A15 Mo3Sn (Pm-3n, #223) was studied in DFT (PBEsol), where its volume equals 16.3 Å³/atom.